DFT results

Within DFT-r2SCAN, a neutral gallium vacancy in monoclinic La2Rh3Ga9 in C2/c is found to have a ΔM_tot per vacancy of 0.00 μB.
A neutral nitrogen vacancy in tetragonal MgZrN2 in I41/amd was studied in DFT-r2SCAN, where its ΔM_tot per vacancy equals 0.00 μB.
A neutral selenium vacancy in monoclinic Na2Zn2Se3 in C2/c was studied in r2SCAN+rVV10, where its ΔM_tot per vacancy equals 0.00 μB.
Within DFT-r2SCAN, a neutral Al vacancy in MgPt2Al in P4/mmm is found to have a ΔM_tot per vacancy of 0.00 μB.